First-principles data

Crystal  Case  Method  Calculated smallest direct gap [eV]
S₂Sn  atomically thin sheet, untwisted bilayer, S over a subsurface S site of the other layer  HSE06+D3(BJ)  2.604
Ga₂SeTe  atomically thin sheet, 180°-twisted bilayer with Te in the hollow position  HSE06@PBE  1.645
Bi₂Te₃  atomically thin sheet, untwisted bilayer, Te over a subsurface Te site of the other layer  DFT-HSE06  0.904
SSeSn  atomically thin sheet, double layer, interlayer rotation 180°, Se at the S top site  revPBE+D3  0.956
PtSe2  sheet, two layers, turned 180°, Se over Se  DFT-HSE06  1.640
SSb₂SeTe  atomically thin sheet, bilayer, parallel stacking, Te over Sb  HSE03  0.548
AsSbSe₂Te  atomically thin sheet  HSE03  1.153
GaInSeTe  atomically thin sheet, 180°-twisted bilayer with Te in the hollow position  DFT (LDA)  0.918